DFT results

germanium and titanium co-doped ZrO₂, antipolar orthorhombic phase (Pbca), at 3.12% and 3.12% of cation sites, respectively, zero stress, one Zr₃₀GeTiO₆₄ special quasirandom structure (SQS)
functional: DFT (LDA)
remark: not checked against measurements
energy relative to the polar orthorhombic Pca2_1 phase: -4.0 meV per formula unit

(Ga, P) co-doped monoclinic Hf₀.₅Zr₀.₅O₂ (P21/c) with 6.25% Ga and 6.25% P on the cation sites, zero stress, one Hf₁₄Zr₁₄Ga₂P₂O₆₄ special quasirandom structure (SQS)
functional: r2SCAN+rVV10
remark: not checked against measurements
energy relative to the polar orthorhombic Pca2_1 phase: -47.9 meV per formula unit

tetragonal P42/nmc phase of ZrO₂ with Sc on 6.25% of the cation sublattice, 1.56% of O sites vacant for charge compensation and a further 3.12% vacant without compensation, zero stress, one Zr₃₀Sc₂O₆₁ special quasirandom structure (SQS)
functional: r2SCAN+rVV10
remark: this method missed its lab check
energy relative to the polar orthorhombic Pca2_1 phase: -0.3 meV per formula unit

tetragonal (P42/nmc) phase of ZrO₂ with cation-site Y on 3.12% of cation sites and anion-site H on 1.56% of anion sites, zero stress, one Zr₃₁YO₆₃H special quasirandom structure (SQS)
functional: HSE06 on r2SCAN+rVV10 geometries
remark: the same calculation in r2SCAN+rVV10 missed its lab check
energy relative to the polar orthorhombic Pca2_1 phase: 29.8 meV per formula unit